Calculated properties

| Formula | Space group | Case | Method | Remark | Result | experimental value |
|---|---|---|---|---|---|---|
| Ga2S2Te | I4/mmm | on the lattice of In2S2Te | WC | - | density of states N(E) averaged over approximately EF ± 0.2 eV 0.928 states/eV per atom | - |
| Sr2FeGe2O7 | P-421m | - | PBE+U | - | magnetic moment 0.0 μ_B/atom | - |
| hexagonal diamond Sn | P63/mmc | - | LAK | - | density of states N(E) averaged over approximately EF ± 0.2 eV 0.024 states/eV per atom | - |
| HfPdTe4 | P2/m, #10 | - | r2SCAN meta-GGA | - | density of states N(E) averaged over approximately EF ± 0.2 eV 0.409 states/eV per atom | - |
| Ti2CuAl3 | Cm | +1.5% biaxial strain in the (010) plane | r2SCAN meta-GGA | - | a-axis lattice constant 9.175 Å; lattice parameter b 3.766 Å; c 5.681 Å; density ρ 4.345 g/cm3; mean nearest-neighbour distance 2.684 Å; minimum first-shell distance around Ti 2.697 Å | - |
| Cu4O2SeS | P2, #3 | -2.25% biaxial strain in the (001) plane | DFT (PBEsol) | - | a-axis lattice constant 4.362 Å; lattice parameter b 4.349 Å; c 5.815 Å; density ρ 5.980 g/cm3; mean nearest-neighbour distance 2.028 Å; minimum first-shell distance around S 2.267 Å | - |
| Ta2PSbS2 | Cm, #8 | +2.25% shear strain between [010] and [100] | PET-OMAD-S (machine-learned potential) | - | total energy per atom referenced to zero strain 2.139 meV atom⁻¹; shear stress component 1.576 GPa | - |
| Li4TiO4 | Cmcm | -1% uniaxial strain along [001] | DFT-LDA | - | computed bandgap energy 4.5 eV | - |
| ScBiFe2O6 | R3, #146 | - | PW91 | - | total density of states (TDOS) at EF 0.596 states/eV per atom; near-EF spin polarization -100 %; largest on-site spin moment 3.579 μB | - |
| Sn2GeSiO8 | Pmmm, #47 | +0.8% uniaxial strain along [100] | HSE06@PBE | - | computed bandgap energy 2.7 eV | - |
| rock-salt indium monoselenide | Fm-3m, #225 | - | DFT (PBE) | - | bulk modulus K 50 GPa | bulk modulus = 51.2 GPa (rock-salt, high-pressure phase, extrapolated to zero pressure, powder XRD) |
| WZ aluminum arsenide | - | +1% biaxial strain in the (0001) plane | revPBE+D3(BJ) | - | lowest Γ-point phonon frequency excluding acoustic modes (imaginary reported as negative) 67.88 cm-1 | - |
| Re2AgGa | P4/mmm | - | DFT (PBEsol) | - | E_form 0.6 eV per atom | - |
| Cr6GaPb | Pm-3, #200 | - | PET-OMat-S (machine-learned potential) | - | E_form 0.3 eV per atom | - |
| ordered FeGa1.5Al1.5 | P2/m, #10 | - | PET-OMat-S (machine-learned potential) | without LO-TO splitting | highest Γ-point phonon frequency 421 cm-1 | - |
| ordered Ge0.5Si2.5N4 | I-4, #82 | - | DFT-LDA | - | a-axis lattice constant 6.455 Å; c 6.501 Å; density ρ 3.986 g/cm3; mean nearest-neighbour distance 1.738 Å | - |
| indium | Im-3m, #229 | - | DFT (PBE) | doubtful | energy per atom referenced to the I-43m structure 4.33 meV atom⁻¹ | - |
| RbPt2S3 | R-3m, #166 | on the lattice of KPt2S3 | HSE06@PBE | - | computed bandgap energy 2.1 eV | - |
| Al3P2As | Pmm2 | - | DFT (PBE) | - | lowest Γ-point phonon frequency excluding acoustic modes (imaginary reported as negative) 76.00 cm-1 | - |
| SrAgSeH | P4/nmm | - | PET-MAD-S 1.6 (machine-learned potential) | without LO-TO splitting | highest Γ-point phonon frequency 894 cm-1 | - |
| RuNiGe4 | R-3m, #166 | - | DFT-LDA | - | density of states N(E) averaged over approximately EF ± 0.2 eV 0.501 states/eV per atom | - |
| ordered Na0.5Li0.5Te | P63/mmc, #194 | at 1.5 GPa | SevenNet-0+D3(BJ) (machine-learned potential) | doubtful: it relaxed to a cell whose proportions differ from the given one's by over 8% | lowest Γ-point phonon frequency excluding acoustic modes (imaginary reported as negative) 17.13 cm-1 | - |
| PdNi3Ti2Si2 | Pmm2 | - | DFT (PBE) | - | cell volume per atom 13 Å3/atom | - |
| PtOS | Cmmm, #65 | - | DFT (PBE) | - | density of states N(E) averaged over approximately EF ± 0.2 eV 0.647 states/eV per atom | - |